[r2SCAN+rVV10] clean (10-10) surface of AlN, reaction GeH4(g) → GeH3* + H* (dissociative adsorption; GeH3 goes to the Al atom and H to the N atom) at two top atoms that face each other across a trough (bare Al and bare N), 1.23 nm² cell (remark: not checked against measurements): E_ads before reaction (negative = bound) = -0.57 eV, E(product) − E(separated reactants) = -1.96 eV